Ag4BiF10 [I4/m] by r2SCAN meta-GGA => shortest Ag–F bond length 2.23 Å, shortest Bi–F bond length 2.34 Å
CaLaY2S4 [P2/m] by r2SCAN meta-GGA => shortest Y–S bond length 2.75 Å, shortest Ca–S bond length 2.84 Å, shortest La–S bond length 2.90 Å
Ti2Rh3Pd3 [Pmmm] by r2SCAN meta-GGA => shortest Ti–Rh bond length 2.67 Å, shortest Rh–Pd bond length 2.70 Å, shortest Pd–Pd distance 2.71 Å
K4Ac3PuTe8 [R-3m] by r2SCAN+rVV10 => shortest Pu–Te bond length 3.21 Å, shortest Ac–Te bond length 3.32 Å, shortest K–Te bond length 3.51 Å
Ho$_{5}$Sb$_{3}$ [P6$_{3}$/mcm] by r2SCAN+rVV10 => shortest Ho–Sb bond length 3.02 Å, shortest Ho–Ho distance 3.10 Å
Ru$_{5}$Ir$_{3}$ [Cmmm] by r2SCAN meta-GGA => shortest Ru–Ir bond length 2.68 Å, shortest Ru–Ru distance 2.68 Å
MgCu$_{2}$Al$_{5}$ [Immm] by r2SCAN meta-GGA => shortest Cu–Al bond length 2.50 Å, shortest Mg–Cu bond length 2.90 Å
Y2Sc4Ge3O2 [I4/mmm] by r2SCAN meta-GGA => shortest Sc–O bond length 2.15 Å, shortest Y–O bond length 2.40 Å, shortest Sc–Ge bond length 2.79 Å
Rb$_{2}$Li$_{2}$PuSe$_{4}$ [C2/m] by r2SCAN+rVV10 => shortest Li–Se bond length 2.52 Å, shortest Pu–Se bond length 2.83 Å, shortest Rb–Se bond length 3.48 Å
Ta4Mo3Rh [Pmmm] by r2SCAN meta-GGA => shortest Ta–Mo bond length 2.73 Å, shortest Ta–Rh bond length 2.78 Å
Zr$_{2}$MoIr [P4/mmm] by r2SCAN meta-GGA => shortest Zr–Ir bond length 2.86 Å, shortest Zr–Mo bond length 2.86 Å
SrPd$_{3}$AgIn [P$\bar{6}$m2] by r2SCAN meta-GGA => shortest Pd–Ag bond length 2.71 Å, shortest Pd–In bond length 2.72 Å, shortest Sr–In bond length 3.32 Å
RbMn(SeO$_{4}$)$_{2}$ [P$\bar{1}$] by r2SCAN meta-GGA => shortest Se–O bond length 1.61 Å, shortest Mn–O bond length 1.91 Å, shortest Rb–O bond length 2.94 Å
La$_{5}$YGa$_{6}$ [Cmmm] by r2SCAN meta-GGA => shortest Y–Ga bond length 3.13 Å, shortest La–Ga bond length 3.20 Å
C$_{5}$H$_{8}$N$_{2}$S [Cmcm] by r2SCAN+rVV10 => shortest C–H bond length 1.08 Å, shortest C–N bond length 1.36 Å, shortest C–S bond length 1.68 Å
NaLi$_{2}$PS$_{4}$ [I$\bar{4}$2m] by r2SCAN meta-GGA => shortest P–S bond length 2.05 Å, shortest Li–S bond length 2.44 Å, shortest Na–S bond length 2.97 Å
TiMn2AlC2 [P63/mmc] by r2SCAN meta-GGA => shortest Mn–C bond length 1.94 Å, shortest Ti–C bond length 2.16 Å, shortest Mn–Al bond length 2.71 Å
VMoNi$_{2}$ [P4/mmm] by r2SCAN meta-GGA => shortest Ni–Ni distance 2.55 Å, shortest V–Mo bond length 2.55 Å
CaPtBi [F-43m] by r2SCAN+rVV10 => shortest Ca–Pt bond length 2.91 Å, shortest Pt–Bi bond length 2.91 Å
Ni$_{3}$Pd [P6$_{3}$/mmc] by r2SCAN meta-GGA => shortest Ni–Ni distance 2.47 Å, shortest Ni–Pd bond length 2.54 Å
Zr$_{6}$MnSb$_{2}$ [P$\bar{6}$2m] by r2SCAN meta-GGA => shortest Zr–Mn bond length 2.66 Å, shortest Zr–Sb bond length 3.00 Å
Ti$_{2}$Pd$_{4}$Au$_{3}$ [C2/m] by r2SCAN meta-GGA => shortest Pd–Au bond length 2.74 Å, shortest Ti–Pd bond length 2.76 Å, shortest Ti–Au bond length 2.78 Å
Fe$_{2}$VCl$_{8}$ [C2/m] by r2SCAN+U+rVV10 => shortest Fe–Cl bond length 2.15 Å, shortest V–Cl bond length 2.45 Å
C$_{8}$H$_{6}$N$_{2}$ [P2$_{1}$2$_{1}$2$_{1}$] by r2SCAN+rVV10 => shortest C–H bond length 1.08 Å, shortest C–N bond length 1.31 Å